Simulation summary

Task: estimate the LAK on r2SCAN geometries result for a Ga atom (bonded to 4 O; 3.83 Å from the defect) at interstitial H (charge -1; as a hydroxyl; nearest metals Ga at 2.4 Å, In at 2.5 Å, Zn at 2.7 Å, In at 2.9 Å and In at 3.0 Å) in low-density non-crystalline InGaZnO4 (mass density 4.75 g/cm³) (remark: such values missed their lab check; a learned potential made the glass; metals trap two of the electrons, and in HSE06 such forms are almost never as stable as charge +1; the sign means little, as η is near 1).
Answer: ⁷¹Ga quadrupolar coupling constant C_Q -12.8 MHz

Task: estimate the r²SCAN result for a Ga atom (bonded to 5 O; 3.81 Å from the defect) at interstitial H (charge -1; as H on metal; nearest metals Ga at 1.5 Å, Ga at 2.9 Å, Ga at 2.9 Å, Ga at 3.0 Å and Ga at 3.3 Å) in amorphous Ga2O3 (remark: such values missed their lab check; a learned potential made the glass; usually not the lowest form at this charge; the sign means little, as η is near 1).
Answer: ⁷¹Ga quadrupolar coupling constant C_Q 22.6 MHz and η (EFG) 0.95

Task: estimate the r²SCAN result for a Ga atom (with a share of the trapped electrons; neighbours O at 1.86, 1.87 and 1.89 Å; nearest metal Ga at 2.40 Å; 2.95 Å from the defect) at interstitial H (charge -1; as a hydroxyl; nearest metals Zn at 2.6 Å, In at 2.6 Å, In at 2.7 Å, Ga at 3.0 Å and Ga at 3.1 Å) in amorphous indium gallium zinc oxide with an atomic ratio of In:Ga:Zn = 1:3:2 (remark: such values missed their lab check; a learned potential made the glass; metals trap two of the electrons, and in HSE06 such forms are almost never as stable as charge +1).
Answer: ⁷¹Ga quadrupolar coupling constant C_Q -16.5 MHz and η (EFG) 0.61